Co2Fe3Ga (C2/m) was studied in MACE-MPA-0 (machine-learned potential) (remark: doubtful: the cell and its end members may not have kept one structure), where its ΔH_mix relative to Co5Ga (C2/m) and Fe5Ga (C2/m) equals -18.11 meV atom⁻¹.
Within hybrid DFT (HSE06), Co3Fe2Ga (C2/m) (remark: doubtful: the cell and its end members may not have kept one structure) is found to have a ΔH_mix relative to Co5Ga (C2/m) and Fe5Ga (C2/m) of -123.8 meV atom⁻¹.